Calculated properties

chalcopyrite N₂NaP(101) surface | r2SCAN (remark: may be polar) | specific surface energy: 1.99 J m⁻²
As₂CuYZn(011̄1) surface (space group P3m1) | r2SCAN | specific surface energy: 0.57 J m⁻²
BaLaNO₅Ti₂(11̄0) surface (space group P1) | r2SCAN | specific surface energy: 1.10 J m⁻²
ordered Cs₂.₅Rb₀.₅InBiAs(112) surface (space group C2/m) | r²SCAN+rVV10 | specific surface energy: 0.26 J m⁻²
BeBi₂Cs₄(101̄1) surface (space group R3̄m) | r²SCAN+rVV10 | specific surface energy: 0.21 J m⁻²
HfMoNb₄(103) surface (space group Pmma) | r2SCAN | specific surface energy: 2.29 J m⁻²
GePb₃Tm₅(101̄1) surface (space group P6₃/mcm) | PBEsol | specific surface energy: 1.21 J m⁻²
Al₅Ba₄GaO₁₆W(100) surface (space group I4̄m2) | r2SCAN | specific surface energy: 1.11 J m⁻²